Calculated properties

According to ωB97M-V/SMD//B3LYP-D4 with no outer waters, the [SnF2(OH)2]²⁻ anion in water (seesaw, singlet) has an IAO net charge q(Sn) of 0.98 e, a mean IAO charge of the coordinated fluorine atoms of -0.81 e, a mean IAO charge of the hydroxo ligands of -0.69 e and an intrinsic atomic orbital (IAO) charge of the most positive hydrogen of 0.357 e.
At the ωB97M-V/SMD//B3LYP-D4 with no outer waters level, the [Sn(C2O4)(OH)2]²⁻ anion in water (distorted seesaw, singlet, ligand bound by 2 carboxyl O; ligand, in any protonation state: oxalate) shows an IAO net charge q(Sn) of 1.01 e, an intrinsic atomic orbital charge on the oxalate ligand of -1.69 e, a mean IAO charge of the hydroxo ligands of -0.66 e and an intrinsic atomic orbital (IAO) charge of the most positive hydrogen of 0.366 e.
According to ωB97M-V/SMD//B3LYP-D4 with no outer waters, the neutral complex [SnF3(OH)(H2O)2] in water (octahedral, singlet) has an IAO net charge q(Sn) of 2.11 e, a mean IAO charge of the coordinated fluorine atoms of -0.67 e, an IAO charge on the hydroxide ligand of -0.54 e, an IAO charge per coordinated H2O (avg.) of 0.21 e and an intrinsic atomic orbital (IAO) charge of the most positive hydrogen of 0.453 e.